{"formula": "hydrogen-terminated Si0.5Ge0.5 (100)-(2×1) with singly capped dimer atoms, modified by adding 2.4 × 10¹⁴ cm⁻² of HCl", "case": "recoil ejection of Cl from the surface, 1.22 nm² slab at 0 K, outermost Cl launched along the outward normal, 1 bond to substrate Si", "xc": "r2SCAN meta-GGA", "length of its Cl-Si bond to the surface (before the kick) [Å]": 2.04, "Bader charge of the kicked Cl (before the kick) [e]": -0.74}